crystal; case; theory; remark; result
H-covered AlN(0001); "reaction NH3(g) + H* → NH2* + H2(g) (exchange with a surface group; the molecule's H atom bonds to the surface group's H atom, and the rest of the molecule stays on the surface) at a surface Al atom, H on three top atoms in four, 1.00 nm² cell"; transition-state theory on rev-vdW-DF2//r2SCAN+rVV10; not checked against measurements; "log10 of the rate constant of crossing the barrier in s⁻¹ (from the adsorbed state, 1100 °C) 8.5; log10 of the rate constant of crossing the barrier in s⁻¹ (from the adsorbed state, 1350 °C) 9.3; log10 of the rate constant of crossing the barrier in s⁻¹ (from the adsorbed state, 1600 °C) 9.8"
Ru(11-21) surface vacancy (hcp phase); in a larger supercell of 140 lattice sites, no surface reconstruction; DFT (PBEsol); "the same calculation in r2SCAN missed its lab check on pure metals' adatoms; this ideal face wouldn't be stable in equilibrium"; "migration barrier (along [1-10]) 1.36 eV; migration barrier (across [1-10]) 1.36 eV"
m-Hf0.5Zr0.5O2 (001) slab in vacuum (P21/c, 6 cation layers); ordering: alternating Hf/Zr planes, surface substitution: O → 2 Cl, substitutions per face per cell: 1, cell area: 27 Å²; r2SCAN+rVV10; not checked against measurements; "mean cation Bader charge in cation layer 1 (counted from the face with the higher vacuum level) 2.58 e; mean cation Bader charge in cation layer 2 (counted from the face with the higher vacuum level) 2.66 e; mean cation Bader charge in cation layer 3 (counted from the face with the higher vacuum level) 2.66 e; mean cation Bader charge in cation layer 4 (counted from the face with the higher vacuum level) 2.66 e; mean cation Bader charge in cation layer 5 (counted from the face with the higher vacuum level) 2.66 e; mean cation Bader charge in cation layer 6 (counted from the face with the higher vacuum level) 2.58 e"
a-InGaZnO4 (cooling rate 270 K/ps); "11 O atoms (those within 4 Å of the defect) at interstitial H (charge -1; as H on metal; nearest metals Ga at 1.5 Å, Zn at 2.5 Å, In at 2.6 Å, Zn at 2.9 Å and In at 3.3 Å)"; r2SCAN meta-GGA; "not checked against measurements; a learned potential made the glass; usually not the lowest form at this charge; without the cell's charged background, about 0.2 eV higher per unit of positive charge"; mean initial-state O 1s binding-energy shift (relative to the same atoms without the defect) -0.01 eV